Calculated properties

zircon-type lutetium orthovanadate (space group I41/amd), Zn_V center, 1 out of 6 / HSE06 hybrid DFT (remark: doubtful: it includes the strain energy of another functional's geometry) / substitution energy 11.65 eV
Mg-Sc-Ir compound MgSc5Ir4 (space group P4/mmm) / PET-MAD-S 1.6 (machine-learned potential) / shear modulus (Hill average) 40.61 GPa / Young's modulus (Hill average) 105.5 GPa / elastic constant C11 160.0 GPa / elastic constant C12 74.17 GPa / elastic constant C13 75.53 GPa / elastic constant C33 80.47 GPa
Zr-Ti-Zn compound Zr5TiZn6 (space group Cmmm), neutral V_Zn center (next to 1 Ti, 6 Zn and 7 Zr), 36 atoms per supercell, pure elements as reference / BEEF-vdW (remark: doubtful: it includes the strain energy of another functional's geometry) / formation energy 1.66 eV
RbAlS2 (rubidium aluminum sulfide) (space group Ama2) / HSE12+SOC / calculated band gap 4.58 eV
BeTlCl3 (beryllium thallium chloride) (space group C2/m), (110) surface, 13.5 Å thin film / WC / electron affinity 2.62 eV
YCu3P2 (space group P-3m1), (11-20) surface, 3.9 Å film / HSE06 hybrid DFT / electron affinity 3.72 eV
Mg-Pd-Au compound Mg2Pd5Au5 (space group C2/m), neutral Mg_Pd center (next to 6 Au, 2 Mg and 4 Pd), 36 atoms per supercell, pure elements as reference / PET-OMat-S (machine-learned potential) / formation energy -1.12 eV
NbW3Ni4Ge4 (niobium tungsten nickel germanide) (space group Pm) / HSE06 hybrid DFT / volume 13.5 Å³/atom
HfVSi2O7 (space group C2), Se substituting for O (site 1 of 4), 1 in 21 / DFT (PBEsol) / substitution energy 5.18 eV
WSSe (space group Pmma), freestanding sheet, 1-layer / r2SCAN meta-GGA / electron effective mass 0.35 m_e
Ba2GaSn6 (space group Fm-3m), (110) surface, 10.8 Å film / HSE06 hybrid DFT (remark: doubtful: it includes the strain energy of another functional's geometry) / surface energy 0.38 J/m2
RuNiCu (space group P3m1), Ag substituting for Ru, 1 in 9 / r2SCAN meta-GGA / lattice constant a 2.602 Å / lattice constant c 6.223 Å / mean distance from the doped site to its 12 nearest neighbours 2.635 Å / change in volume per atom 0.972 %
TiO2-II (space group Pbcn), Ge substituting for Ti, 1 in 8 / r2SCAN meta-GGA (remark: doubtful: it includes the strain energy of another functional's geometry) / substitution energy 4.75 eV
Co-Ni-Cu compound Co3Ni2Cu5 (space group P3m1) / DFT-LDA (remark: doubtful: it includes the strain energy of another functional's geometry) / formation energy 0.06 eV/atom
Ta4Rh (space group I4/m), (110) surface, 5.0 Å film / r2SCAN meta-GGA / density of states within about 0.2 eV of the Fermi level 1.441 states/eV per atom
Pt-Ni compound Pt3Ni (space group I4/mmm), (100) surface, 3.8 Å thin film / HSE06 hybrid DFT (remark: doubtful: it includes the strain energy of another functional's geometry) / surface energy 1.93 J/m2
ZrNb5N6 (space group P-6m2), neutral Zr vacancy, 48-atom cell / DFT (PBEsol) / density of states within about 0.4 eV of the Fermi level 0.261 states/eV per atom
Sr-Ag-Al compound SrAg2Al2 (space group P4/nmm), (110) surface, 4.4 Å thin film / DFT (PBEsol) / work function 3.41 eV
Zr-Ga-Bi compound Zr6GaBi (space group Pm-3), Sc_Zr center, 1 out of 24 / DFT (PBEsol) / density of states within about 0.4 eV of the Fermi level 1.188 states/eV per atom
α-Sr2VO4 (space group I4/mmm) / r2SCAN meta-GGA / lattice constant a 3.804 Å / lattice constant c 12.71 Å / density 5.240 g/cm³ / mean distance to the nearest neighbour 2.100 Å / mean distance from Sr to its 9 nearest neighbours 2.656 Å [measured: a = 3.834, c = 12.587 Å (K2NiF4 type, 200 K, neutron powder diffraction)]
Y2NiAl4Si2 (yttrium nickel aluminum silicide) (space group I4/mmm), neutral Ni_Si center, 36-atom host supercell / TM / density of states within about 0.4 eV of the Fermi level 0.359 states/eV per atom
Ti-Mo-Co-Al compound TiMoCoAl (space group F-43m), W_Mo center, 1 out of 8 / DFT (PBEsol) / substitution energy 0.23 eV
CsTl2NbTe4 (cesium thallium niobium telluride) (space group I-42m), (100) surface, 20.5 Å thin film / HSE06 hybrid DFT / surface energy 0.12 J/m2
LiFeO3 (lithium iron oxide) (space group R-3), Mn_Fe center, 1 out of 8 / mBEEF / net spin moment of the cell 1 μB / largest spin moment on one atom 2.406 μB
Sc5Si2Sb (space group Fmmm), neutral V_Sb center, 32-atom host supercell / r2SCAN+SOC / density of states within about 0.4 eV of the Fermi level 1.155 states/eV per atom
In4GaTe3Se2 (space group R-3m), (11-20) surface, 8.4 Å thin film / r2SCAN+SOC (remark: doubtful: it includes the strain energy of another functional's geometry) / surface energy 0.21 J/m2
Co2VSi2 (cobalt vanadium silicide) (space group I4/mmm) / HISS / calculated band gap 0.00 eV
Mg-Zr-Ti compound MgZr3Ti2 (space group P4/mmm), (110) surface, 6.4 Å thin film / HSE06 hybrid DFT / work function 3.65 eV
Rb2In2As2O (space group C2/m) / DFT (PBEsol) / shear modulus (Hill average) 17.59 GPa / Young's modulus (Hill average) 43.58 GPa / Poisson's ratio (Hill average) 0.239 / longitudinal speed of sound in a polycrystal 3.216 km/s / transverse speed of sound in a polycrystal 1.884 km/s / elastic Debye temperature 207.0 K
Mn-Zn compound Mn2Zn5 (space group C2/c), (100) surface, 11.7 Å thin film / HISS (remark: not the ground state; doubtful: it includes the strain energy of another functional's geometry) / surface energy 1.07 J/m2
Cs3AgAuI (cesium silver gold iodide) (space group C2/c) / PBE0 / calculated band gap 2.75 eV
platinum ditelluride, Ti_Pt center in a sheet, 1 out of 12 / PET-OMat-S (machine-learned potential) (remark: doubtful) / substitution energy -0.37 eV